magnesium and molybdenum co-doped zinc blende GaN, 25 at.% Mg and 8.33 at.% Mo on the cation sublattice, fully relaxed Ga32Mg12Mo4N48 supercell, one special quasi-random structure by r2SCAN+rVV10 → effective coordination number of Ga 3.8, mean bond length of Ga 1.947 Å, effective coordination number of Mg 3.8, mean bond length of Mg 2.047 Å, effective coordination number of Mo 4.0, mean bond length of Mo 1.867 Å
wurtzite-type GaN with calcium substituted on 16.7% and zirconium on 16.7% of the cation sites, (0001) thin film under +2% biaxial strain, one quasirandom Ga32Ca8Zr8N48 supercell by r2SCAN+rVV10 → effective coordination number of Ga 3.9, mean bond length of Ga 1.977 Å, effective coordination number of Ca 4.1, mean bond length of Ca 2.313 Å, effective coordination number of Zr 4.0, mean bond length of Zr 2.082 Å
rock salt GaN with Mg on 4.17% of the cation sites and Ta on 2.08% of the cation sites, stress-free, one quasi-random Ga45Mg2TaN48 cell by r2SCAN+rVV10 → effective coordination number of Ga 6.0, mean bond length of Ga 2.106 Å, effective coordination number of Ta 6.0, mean bond length of Ta 2.090 Å, effective coordination number of Mg 6.0, mean bond length of Mg 2.186 Å
strontium and tin co-doped zinc blende GaN, 4.17 at.% Sr and 4.17 at.% Sn on the cation sublattice, fully relaxed Ga44Sr2Sn2N48 supercell, one special quasi-random structure by r2SCAN+rVV10 → effective coordination number of Ga 4.0, mean bond length of Ga 1.951 Å, effective coordination number of Sn 4.0, mean bond length of Sn 2.057 Å, effective coordination number of Sr 4.0, mean bond length of Sr 2.336 Å
zinc blende GaN with Mg on 6.25% of the cation sites and W on 2.08% of the cation sites, stress-free, one quasi-random Ga44Mg3WN48 cell by r2SCAN+rVV10 → effective coordination number of Ga 4.0, mean bond length of Ga 1.945 Å, effective coordination number of Mg 3.9, mean bond length of Mg 2.038 Å, effective coordination number of W 4.0, mean bond length of W 1.870 Å